DFT results

| crystal | system | method | remark | W 4f7/2 core-level binding energy relative to E_F (calibrated against one experimental peak) [eV] | XPS chemical shift of W 4f7/2 from the substrate component [eV] |
|---|---|---|---|---|---|
| adsorbate-free W (110) facet | surface W atom (bonded to H and 10 W; level with the adsorbate-free surface's top heavy atom; one of 2 alike) beside the adsorbed product of the step OH* → O* + H* (earlier: OH is adsorbed alone), θ = 0.88 nm⁻² | RPBE ΔSCF on r²SCAN+rVV10 geometries | its lab check passed, but had no case like this; the product may have lower forms | 31.15 | -0.24 |